{"compound": "Bi2CaO6Ru", "space_group": "R3", "system": "neutral fluorine interstitial (F_i), 30 atoms/cell", "method": "HSE06", "N(E) within ~0.4 eV of E_F [states/eV per atom]": 0.013, "total spin moment m_s of the cell [μB]": 7, "maximum spin magnetic moment on a single atom [μB]": 1.731}